## C18H24N6NiS4 (C2)
HSE06 hybrid DFT results
calculated band gap: 2.84 eV

## AlZnEr (P63/mmc)
r2SCAN meta-GGA results
interband ε2 (0.5 eV): 31
interband ε2 (0.75 eV): 14
interband ε2 (1 eV): 14
interband ε2 (1.25 eV): 28
interband ε2 (1.5 eV): 23
interband ε2 (2 eV): 11

## SnGaMg4 (C2/m)
r2SCAN meta-GGA results
mean Bader basin volume (Mg): 9.5 Å³
mean Bader basin volume (Ga): 41.5 Å³
mean Bader basin volume (Sn): 48.9 Å³

## PtNi2Co (Pmm2)
r2SCAN meta-GGA results
net moment: 0.97 μB/atom

## GdBaNa2F8 (I-4m2)
r2SCAN meta-GGA results
magnetisation: 0.38 T
spin polarisation at Fermi level: 100 %

## Fe4CoLa3Sr2O15 (R3m)
r²SCAN+U results
log moment slope with log volume: 0.14
hydrostatic bulk modulus: 184 GPa

## C10H18CdO9 (C2/c)
r²SCAN+rVV10 results
energy above hull: 82 meV/atom
cohesive energy: 4.53 eV/atom
density: 1.95 g/cm³

## Ag2NpO2(PO4)2 (C2/m)
r2SCAN meta-GGA results
net moment: 0.07 μB/atom

## Tl2Mg3Cl8 (C2/m)
r²SCAN+rVV10 results
energy above hull: 40 meV/atom
cohesive energy: 3.49 eV/atom
density: 3.65 g/cm³
formation energy with spin-orbit coupling: -1.870 eV/atom

## Sr2IO5 (C2)
r2SCAN meta-GGA results
energy above hull: 183 meV/atom
cohesive energy: 4.19 eV/atom
density: 4.32 g/cm³
formation energy with spin-orbit coupling: -1.798 eV/atom

## Cu2NiSc8 (C2/m)
r2SCAN meta-GGA results
elastic constant (C11): 111 GPa
elastic constant (C12): 49.7 GPa
elastic constant (C13): 54.1 GPa
elastic constant (C22): 125 GPa
elastic constant (C23): 51.5 GPa
elastic constant (C33): 120 GPa

## Al2Ni4Sc3 (C2/m)
r2SCAN meta-GGA results
volume: 15.5 Å³/atom

## RbGaSnTe3 (Cmcm)
r²SCAN+rVV10 results
band centre from the Fermi level (filled shells, Sn 5s): -5.96 eV
electrons per atom (filled shells, Sn 5p): 1.9
electrons per atom (filled shells, Te 5s): 1.7
band centre from the Fermi level (filled shells, Te 5s): -11.31 eV
electrons per atom (filled shells, Te 5p): 4.5
band centre from the Fermi level (filled shells, Te 5p): -2.74 eV

## SrLaPd2In4 (Amm2)
r2SCAN meta-GGA results
shear modulus: 25.3 GPa
Young's modulus: 67.1 GPa
Poisson ratio: 0.33
density: 7.71 g/cm³
hydrostatic bulk modulus: 61.9 GPa
universal anisotropy index: 1.2

## Sc2Ba2O5 (Pnma)
r2SCAN meta-GGA results
nearest neighbours (Sc–O): 1.97 Å
nearest neighbours (Ba–O): 2.68 Å

## C12H8Cl2N4Ni (Fdd2)
r²SCAN+rVV10 results
magnetisation: 0.076 T